Q: What does DFT (r2SCAN) give for Al2Co6Y3 [Im-3m]?
A: The mean Y Bader volume is 16.3 Å3, the mean Co Bader volume is 16.9 Å3 and the mean Al Bader volume is 12.0 Å3.

Task: estimate the DFT (r2SCAN) result for Y3Mg3CuGe2 [P-62m].
Answer: mean Y Bader volume 17.6 Å3, mean Mg Bader volume 7.6 Å3, mean Cu Bader volume 43.1 Å3 and mean Ge Bader volume 37.4 Å3

Task: estimate the DFT (r2SCAN) result for F6GaRbSn [P3].
Answer: mean Rb Bader volume 25.2 Å3, mean Ga Bader volume 6.5 Å3, mean Sn Bader volume 22.9 Å3 and mean F Bader volume 15.3 Å3

Q: What does r²SCAN+rVV10 give for Br6Fr2Th [Fm-3m]?
A: The mean Fr Bader volume is 43.8 Å3, the mean Th Bader volume is 20.8 Å3 and the mean Br Bader volume is 40.3 Å3.

Q: What does DFT (r2SCAN) give for Ir4Zn [I4/m]?
A: The mean Ir Bader volume is 15.2 Å3 and the mean Zn Bader volume is 9.4 Å3.

Q: What does r²SCAN+U give for CoFeNiO4 [Imma]?
A: The mean Ni Bader volume is 8.1 Å3, the mean Co Bader volume is 7.2 Å3, the mean Fe Bader volume is 9.6 Å3 and the mean O Bader volume is 11.0 Å3.

Task: estimate the r²SCAN+U result for double perovskite BaMn2NdO6.
Answer: mean Ba Bader volume 20.1 Å3, mean Nd Bader volume 15.6 Å3, mean Mn Bader volume 7.0 Å3 and mean O Bader volume 11.4 Å3

Q: What does DFT (r2SCAN) give for CuNi7Zn4 [P-1]?
A: The mean Ni Bader volume is 11.5 Å3, the mean Cu Bader volume is 11.0 Å3 and the mean Zn Bader volume is 11.0 Å3.

Task: estimate the r²SCAN+rVV10 result for C16H11N3PtS4 [P-1].
Answer: mean Pt Bader volume 21.8 Å3, mean C Bader volume 10.5 Å3, mean N Bader volume 12.8 Å3, mean H Bader volume 6.0 Å3 and mean S Bader volume 26.0 Å3

Q: What does DFT (r2SCAN) give for GaHfRu2 [P4/mmm]?
A: The mean Ru Bader volume is 18.2 Å3, the mean Hf Bader volume is 12.2 Å3 and the mean Ga Bader volume is 12.1 Å3.

Q: What does DFT (r2SCAN) give for CdHg2La [Fm-3m]?
A: The mean La Bader volume is 22.3 Å3, the mean Hg Bader volume is 27.9 Å3 and the mean Cd Bader volume is 22.9 Å3.

Q: What does DFT (r2SCAN) give for F4LaRb [P4/mmm]?
A: The mean Rb Bader volume is 24.6 Å3, the mean La Bader volume is 18.3 Å3 and the mean F Bader volume is 15.7 Å3.